* Hf5Co4Zn (space group P4/mmm), (110) slab, 4.4 Å film: HISS density of states within about 0.2 eV of the Fermi level 0.294 states/eV per atom, spin polarisation near the Fermi level -5.00 %, largest spin moment on one atom 1.561 μB
* In3Al3P5Sb (space group Pm), Fe atom occupying an Al lattice site (site 3 of 3), 1 in 6: SevenNet-l3i5 (machine-learned potential) substitution energy 1.82 eV
* Co3Ni2 (space group R-3m): SevenNet-0 (machine-learned potential) volume 10.9 Å³/atom
* Ba2SrSnO (space group P4/mmm): r²SCAN+D3(BJ) computed band gap 0.00 eV
* HgZn4Se2Te3 (space group R3m), (11-20) slab, 6.3 Å film: EV93 ionization potential 5.01 eV
* GdCo2B2, (101) slab, about 10 Å thick, with Pt for the outermost Co: BEEF-vdW density of states within about 0.2 eV of the Fermi level 0.672 states/eV per atom, spin polarisation near the Fermi level 0.19 %, largest spin moment on one atom 6.794 μB
* In3GaSe4 (space group Pm), free-standing 2D crystal, 2 layers: r²SCAN+D3(BJ) (remark: doubtful) electron affinity 4.52 eV
* Ba6O5F (space group C2/m), S atom occupying an O lattice site (site 3 of 3), 1 in 15: r2SCAN density of states within about 0.4 eV of the Fermi level 0.190 states/eV per atom
* Sc2CuGe2 (space group C2/m), (010) slab, 8.1 Å film: HSE06 density of states within about 0.2 eV of the Fermi level 0.514 states/eV per atom
* Ca3STe2 (space group P6_3/mmc), (10-10) slab, 3.7 Å film: HSE06 electron affinity 2.72 eV
* Hf6CoZn2 (space group P-62m), Nb substituting for Hf (13-fold site), 8.33% Nb: BLYP density of states within about 0.4 eV of the Fermi level 1.107 states/eV per atom
* 2H-YCuO2, In atom occupying a Cu lattice site, 1 in 8: SG4 computed widest gap near the Fermi level 1.159 eV, computed gap between filled and empty levels 1.159 eV [expt.: undoped YCuO2 (phase not stated): optical gap 3.5 eV]
* TiPd14Sn (space group P4/mmm), neutral Pd vacancy (site 4 of 5), 32-atom cell, from the pure elements: HSE06 (remark: doubtful: it includes the strain energy of another functional's geometry) formation energy 1.05 eV
* tetragonal CsAuBr3 perovskite, (100) slab, 11.5 Å film: PBEsol surface energy 0.14 J/m2
* Ti2As (space group P31m), Mo atom occupying a Ti lattice site (11-fold site), 1 in 18: OFR2 density of states within about 0.4 eV of the Fermi level 0.835 states/eV per atom
* Sc2Pd3Al (space group P-3m1): GAM density of states within about 0.4 eV of the Fermi level 0.652 states/eV per atom